{"compound": "Na3VS3Se", "space_group": "R3m", "system": "on the lattice of Ag3VS3Se", "method": "DFT-r2SCAN", "remark": "without LO-TO splitting", "top optical phonon [cm-1]": 496}
{"compound": "IrPd", "space_group": "#187", "method": "DFT-PBEsol", "resistivity times mean free path, ρλ (mean over directions) [10⁻¹⁶ Ω m²]": 5.193, "resistivity times mean free path, ρλ (in the basal plane) [10⁻¹⁶ Ω m²]": 6.033, "resistivity times mean free path, ρλ (along c) [10⁻¹⁶ Ω m²]": 4.061, "Poisson's ratio (Hill average)": 0.364, "longitudinal speed of sound in a polycrystal [km/s]": 4.855, "transverse speed of sound in a polycrystal [km/s]": 2.248}
{"compound": "Ba2Bi2O2S3", "space_group": "C2/m", "system": "-2.25% biaxial strain in the (100) plane", "method": "DFT-PBEsol", "calculated smallest direct gap [eV]": 1.726}
{"compound": "Nb3Ru4Ta", "space_group": "#44", "method": "DFT-r2SCAN", "mean distance from Nb to its 14 nearest neighbours [Å]": 2.927}
{"compound": "NbO8Sc2Ta", "space_group": "#2", "method": "vdW-DF3-opt1", "volume [Å³/atom]": 11.8}
{"compound": "As2BaHfO8", "space_group": "#12", "method": "DFT-PBEsol", "remark": "doubtful", "mean electron mass [m_e]": 0.50}
{"compound": "C9GeSn2", "space_group": "#156", "method": "DFT-HSE06", "calculated band gap [eV]": 0.00}
{"compound": "LuTaN2O", "space_group": "Pmc21", "method": "HLE17", "mean electron mass [m_e]": 0.81}